[PBEsol ΔSCF on r2SCAN geometries] amorphous HfO2 between Pt(111) electrodes, added N atom (bonded to 3 Pt at 1.96 to 1.98 Å and 1 Hf at 2.22 Å; 0.9 Å outside the electrode's outer plane) at interstitial N (0.9 Å outside the electrode's outer plane) in a stack (remark: atoms' shifts narrowly missed their lab check; one small model of the interface; the stack has a lower, rebuilt form; the oxide's binding energies are probably too high): Fermi-level-referenced N 1s binding energy (calibrated with one measured line) = 397.68 eV